formula, symmetry, functional, result
ZrNp₂Rb₃Se₆, "C2/m, No. 12", r2SCAN+rVV10, resistivity times mean free path along worst axis 246 ×10⁻¹⁶ Ω m²; spin polarisation of current 100 %
VMg₃O₄, "Pm3̄m, No. 221", r2SCAN+U, mean electron mass 0.38 electron masses
Zn₂Pd₂ZrMg, "P3̄m1, No. 164", DFT (r2SCAN), interband ε2 (0.5 eV) 79; interband ε2 (0.75 eV) 39; interband ε2 (1 eV) 27; interband ε2 (1.25 eV) 23; interband ε2 (1.5 eV) 19; interband ε2 (2 eV) 14
SnRhNiLaP, "P4/nmm, No. 129", DFT (r2SCAN), interband ε2 (3 eV) 13; interband ε2 (5 eV) 10